Calculated properties

Ga-doped polar orthorhombic Hf0.5Zr0.5O2 (Pca2₁) with Ga on 12.5% of cation sites and charge-compensating vacancies on 3.12% of O sites, (001) film, equibiaxial strain -2%, one SQS realization, cell contents Hf14Zr14Ga4O62
functional: HSE06 on r2SCAN+rVV10 geometries
remark: not checked against measurements
theoretical band gap (counting any defect levels): 5.39 eV

Al-doped polar orthorhombic HfO2 (Pca2₁) with Al on 12.5% of cation sites and charge-compensating vacancies on 3.12% of O sites, (111) film, equibiaxial strain -2%, one SQS realization, cell contents Hf28Al4O62
functional: DFT-LDA
remark: not checked against measurements; a more distorted form of the stress-free polar phase is lower
theoretical band gap (counting any defect levels): 3.60 eV

Ti-doped polar orthorhombic ZrO2 (Pca2₁) with Ti on 6.25% of cation sites, in-plane lattice fixed to the polar phase's (001) plane at 0% biaxial strain, most stable orientation of this phase, one Zr30Ti2O64 special quasirandom structure
functional: DFT-LDA
remark: not checked against measurements
theoretical band gap (counting any defect levels): 3.04 eV

Hf0.5Zr0.5O2 in the monoclinic P21/c phase with cation-site fractions of 6.25% Y and 6.25% Ga and a compensating O-site vacancy fraction of 3.12%, zero external stress, random alloy modelled by one Hf14Zr14Y2Ga2O62 SQS
functional: HSE06 on r2SCAN+rVV10 geometries
remark: not checked against measurements
theoretical band gap (counting any defect levels): 5.50 eV

Al-doped m-HfO2 (P21/c), 6.25 cat% Al, with 1.56% compensating O vacancies, in-plane lattice fixed to the polar phase's (111) plane at +1% biaxial strain, most stable orientation of this phase, one Hf30Al2O63 special quasirandom structure
functional: HSE06 on r2SCAN+rVV10 geometries
remark: not checked against measurements; the monoclinic phase is strongly distorted
theoretical band gap (counting any defect levels): 5.85 eV

rock salt Al0.75Sc0.25N with Y on 16.7% of the cation sites, stress-free, one quasi-random Al28Sc12Y8N48 cell
functional: r2SCAN+rVV10
remark: the same calculation in HSE06 missed its lab check
theoretical band gap (counting any defect levels): 1.31 eV

(Be, Sb) co-doped anatase TiO2 (1 Be_Ti + 2 Sb_Ti in 8 f.u.), lowest-energy configuration found, zero stress, space group P1
functional: DFT-LDA
remark: not checked against measurements
theoretical band gap: 2.26 eV

oxygen-deficient Ga-doped rutile TiO2 (2 Ti-site Ga and 1 O vacancy in 8 f.u.), lowest-energy arrangement considered, (110) film with in-plane lattice parameters fixed to those of SnO2, SG P1
functional: HSE06 on r2SCAN+rVV10 geometries
remark: not checked against measurements; for one orientation of the dopants
theoretical band gap: 3.93 eV

polar orthorhombic (Pca21) ZrO2 with Y on 6.25% of the cation sites, Ga on 6.25% of the cation sites and compensating vacancies on 3.12% of the O sites, stress-free, one quasi-random Zr28Y2Ga2O62 cell, lowest unconstrained path found for polarization reversal in 32 formula units
functional: HSE06 on r2SCAN+rVV10 geometries
theoretical band gap (at the transition state): 4.87 eV

ZrO2 in the polar orthorhombic Pca2_1 structure with Y replacing 6.25% of the cations and O vacancies on 1.56% (compensating) and 1.56% (uncompensated) of the O sites, zero external stress, random alloy modelled by one Zr30Y2O62 SQS
functional: GGA-PBEsol
remark: not checked against measurements
theoretical band gap (counting any defect levels): 1.24 eV

KTaO3 (perovskite), (001) epilayer with -3% biaxial strain, sp. gr. P4mm
functional: HSE06 on r2SCAN+rVV10 geometries
remark: not checked against measurements; functionals give different space groups
theoretical band gap: 3.83 eV

B-substituted wurtzite AlN (8.33% cation-site substitution), (0001) thin film, in-plane biaxial strain +3%, one Al44B4N48 quasirandom supercell, homogeneous ferroelectric switching along the path through the planar h-BN-like configuration
functional: HSE06 on r2SCAN+rVV10 geometries
theoretical band gap (at the transition state): 4.56 eV

antipolar orthorhombic (Pbca) HfO2, clamped to the polar phase's (011) plane at +1% biaxial strain, in its own lowest orientation
functional: GGA-PBEsol
remark: not checked against measurements
theoretical band gap: 4.24 eV

non-centrosymmetric Pca2_1 polymorph of bulk Hf0.5Zr0.5O2, ordered alloy, at -2% biaxial strain in its (111) plane
functional: HSE06 on r2SCAN+rVV10 geometries
remark: not checked against measurements
theoretical band gap: 5.77 eV

layered hexagonal (held flat) Al0.67Sc0.33N with Lu on 2.08% of the cation sites, stress-free, one quasi-random Al31Sc16LuN48 cell
functional: r2SCAN+rVV10
remark: the same calculation in HSE06 missed its lab check
theoretical band gap (counting any defect levels): 1.78 eV

Sn-doped polar orthorhombic ZrO2 (Pca2₁) with Sn on 3.12% of cation sites, zero external stress, random alloy modelled by one Zr31SnO64 SQS
functional: HSE
remark: not checked against measurements
theoretical band gap (counting any defect levels): 5.41 eV